First-principles data

Compound & Space group & Case & Method & Remark & Result \\
\hline
FeNiCu2 & P4mm & - & LDA & - & density of states within about 0.2 eV of the Fermi level 0.750 states/eV per atom; mean Fermi velocity 3.632 10⁵ m/s; spin polarisation near the Fermi level -38.81 %; largest spin moment on one atom 2.408 μB \\
trigonal Ga$_4$NP$_2$Sb & P3m1, #156 & -1% uniaxial strain along [1-100] & r²SCAN & - & density of states within about 0.2 eV of the Fermi level 0.099 states/eV per atom; energy relative to the unstrained cell 0.558 meV/atom; uniaxial stress, positive in tension -0.963 GPa \\
hexagonal LaSiGe & P6/mmm, #191 & - & r²SCAN & - & density of states within about 0.2 eV of the Fermi level 0.671 states/eV per atom; Drude plasma energy (mean over directions) 5.617 eV; Drude plasma energy (in the basal plane) 6.295 eV; Drude plasma energy (along c) 3.922 eV; resistivity times mean free path, ρλ (mean over directions) 10.59 10⁻¹⁶ Ω m²; resistivity times mean free path, ρλ (in the basal plane) 8.646 10⁻¹⁶ Ω m² \\
trigonal GaAlAsN & P3m1, #156 & - & r²SCAN & - & density of states within about 0.2 eV of the Fermi level 0.114 states/eV per atom \\
hexagonal CrRh$_2$ & P6$_3$/mmc, #194 & +2% biaxial strain in the (11-20) plane, other dimensions held & r²SCAN & - & density of states within about 0.2 eV of the Fermi level 0.780 states/eV per atom; energy relative to the unstrained cell 19.43 meV/atom; mean in-plane stress, positive in tension 11.24 GPa \\
Ti2CN & Pnnm & - & HSEsol & - & density of states within about 0.2 eV of the Fermi level 0.250 states/eV per atom \\
HfTaNbC2 & Imm2 & +2% biaxial strain in the (001) plane, other dimensions held & LDA & - & density of states within about 0.2 eV of the Fermi level 0.331 states/eV per atom \\
tetragonal ZrMoNi$_2$Ge$_4$ & P4mm, #99 & - & LDA & - & density of states within about 0.2 eV of the Fermi level 0.715 states/eV per atom; largest spin moment on one atom 0.000 μB \\
orthorhombic Sc$_2$ZrGa & Pmm2, #25 & - & r²SCAN & - & density of states within about 0.2 eV of the Fermi level 0.814 states/eV per atom; mean Fermi velocity 2.706 10⁵ m/s; Drude plasma energy (mean over directions) 3.161 eV; resistivity times mean free path, ρλ (mean over directions) 17.81 10⁻¹⁶ Ω m² \\
tetragonal SrLiZn & P4/nmm, #129 & - & GGA-PBEsol & - & density of states within about 0.2 eV of the Fermi level 0.825 states/eV per atom; shear modulus (Hill average) 9.13 GPa; Young's modulus (Hill average) 24.20 GPa; elastic constant C11 35.19 GPa; elastic constant C12 17.09 GPa; elastic constant C13 19.92 GPa \\
trigonal WV$_5$N$_3$ & P3m1, #156 & - & optB88-vdW & - & density of states within about 0.2 eV of the Fermi level 0.724 states/eV per atom \\
Cr3Si & Pm-3n & -2% biaxial strain in the (111) plane & r²SCAN & - & density of states within about 0.2 eV of the Fermi level 0.630 states/eV per atom; mean in-plane stress, positive in tension -11.43 GPa \\
tetragonal Hf$_2$SnSb$_3$ & P$\bar{4}$m2, #115 & - & r²SCAN & - & density of states within about 0.2 eV of the Fermi level 0.336 states/eV per atom \\
TaW4 & R-3m & +1% biaxial strain in the (11-20) plane & r²SCAN & - & density of states within about 0.2 eV of the Fermi level 0.362 states/eV per atom; energy relative to the unstrained cell 4.523 meV/atom; mean in-plane stress, positive in tension 4.594 GPa \\
Cr3Si-type Nb$_3$Sb & - & at 8 GPa & HSE & doubtful & density of states within about 0.2 eV of the Fermi level 0.210 states/eV per atom \\
tetragonal RhCo$_5$ & P4/mmm, #123 & on the lattice of RhCu5 & TM & - & density of states within about 0.2 eV of the Fermi level 1.054 states/eV per atom; spin polarisation near the Fermi level -62.19 %; largest spin moment on one atom 1.873 μB \\
TiNi2P2 & I4/mmm & - & optPBE-vdW & - & density of states within about 0.2 eV of the Fermi level 0.452 states/eV per atom \\
NiPt5Fe2 & I4/mmm & -3.6% biaxial strain in the (001) plane, other dimensions held & HISS & doubtful: the run may have ended in a false, metastable or unconverged electronic or spin state & density of states within about 0.2 eV of the Fermi level 0.268 states/eV per atom; spin polarisation near the Fermi level -26.82 %; largest spin moment on one atom 3.780 μB; energy relative to the unstrained cell 57.23 meV/atom; mean in-plane stress, positive in tension -19.85 GPa \\
tetragonal Si$_3$CGe$_2$ & I$\bar{4}$m2, #119 & - & HSE & - & density of states within about 0.2 eV of the Fermi level 0.020 states/eV per atom \\
TaIrCu4 & F-43m & - & PBEsol+SOC & - & density of states within about 0.2 eV of the Fermi level 0.242 states/eV per atom \\
Ta3MoSi2 & Cmmm & - & GGA-PBEsol & - & density of states within about 0.2 eV of the Fermi level 0.620 states/eV per atom; shear modulus (Hill average) 63.94 GPa; Young's modulus (Hill average) 174.6 GPa; Poisson's ratio (Hill average) 0.366; longitudinal speed of sound in a polycrystal 4.943 km/s; transverse speed of sound in a polycrystal 2.276 km/s \\
tetragonal YSc$_3$Cu$_4$ & P4/mmm, #123 & - & GGA-PBEsol & - & density of states within about 0.2 eV of the Fermi level 0.644 states/eV per atom; shear modulus (Hill average) 38.73 GPa; Young's modulus (Hill average) 101.8 GPa; elastic constant C11 150.5 GPa; elastic constant C12 52.44 GPa; elastic constant C13 70.79 GPa \\
orthorhombic Ti$_3$Mo$_3$Al$_2$ & Pmm2, #25 & on the lattice of W3Mo3Al2 & r²SCAN & - & density of states within about 0.2 eV of the Fermi level 1.234 states/eV per atom \\
cubic ZrAl$_3$ & - & on the lattice of ZrPt3 & GGA-PBEsol & - & density of states within about 0.2 eV of the Fermi level 0.434 states/eV per atom; mean Fermi velocity 7.383 10⁵ m/s \\